{"compound": "CuPt₂Ni₉", "space_group": "P4/mmm", "method": "r2SCAN", "mean Ni Bader volume [Å³]": 10.5, "mean Pt Bader volume [Å³]": 16.5, "mean Cu Bader volume [Å³]": 10.7}
{"compound": "AgBaSe₂", "space_group": "P4/mmm", "method": "r²SCAN+rVV10", "mean Ag Bader volume [Å³]": 24.1, "mean Ba Bader volume [Å³]": 27.1, "mean Se Bader volume [Å³]": 32.3}
{"compound": "Al₃Zn₂Ag₄", "space_group": "C2/m", "method": "r2SCAN", "mean Ag Bader volume [Å³]": 20.2, "mean Zn Bader volume [Å³]": 15.3, "mean Al Bader volume [Å³]": 11.6}
{"compound": "AlPt₆Rh", "space_group": "P4/mmm", "method": "r2SCAN", "mean Rh Bader volume [Å³]": 13.5, "mean Pt Bader volume [Å³]": 16.8, "mean Al Bader volume [Å³]": 5.0}
{"compound": "GeIrO₄", "space_group": "Cmmm", "method": "r2SCAN", "mean Ge Bader volume [Å³]": 6.4, "mean Ir Bader volume [Å³]": 11.7, "mean O Bader volume [Å³]": 10.6}
{"compound": "Fe2AlB2", "space_group": "Cmmm", "method": "r2SCAN", "mean Fe Bader volume [Å³]": 11.5, "mean Al Bader volume [Å³]": 6.0, "mean B Bader volume [Å³]": 8.2}
{"compound": "AlCuHf", "space_group": "P6̄m2", "method": "r2SCAN", "mean Hf Bader volume [Å³]": 15.3, "mean Cu Bader volume [Å³]": 20.6, "mean Al Bader volume [Å³]": 13.0}
{"compound": "PuAc₂Rb₃Se₆", "space_group": "C2/m", "method": "r²SCAN+rVV10", "mean Rb Bader volume [Å³]": 29.4, "mean Ac Bader volume [Å³]": 26.1, "mean Pu Bader volume [Å³]": 22.4, "mean Se Bader volume [Å³]": 41.9}
{"compound": "Bi₂LuO₄Br", "space_group": "P4/mmm", "method": "r2SCAN", "mean Lu Bader volume [Å³]": 11.7, "mean Bi Bader volume [Å³]": 20.0, "mean O Bader volume [Å³]": 13.1, "mean Br Bader volume [Å³]": 32.5}
{"compound": "ZrTi2In", "space_group": "P4/mmm", "method": "r2SCAN", "mean Zr Bader volume [Å³]": 19.5, "mean Ti Bader volume [Å³]": 15.8, "mean In Bader volume [Å³]": 28.2}
{"compound": "CoCrB", "space_group": "Pnma", "method": "r2SCAN", "mean Cr Bader volume [Å³]": 9.0, "mean Co Bader volume [Å³]": 10.1, "mean B Bader volume [Å³]": 8.5}
{"compound": "Tb3NS3", "space_group": "Pnma", "method": "r2SCAN", "mean Tb Bader volume [Å³]": 16.1, "mean N Bader volume [Å³]": 15.6, "mean S Bader volume [Å³]": 28.2}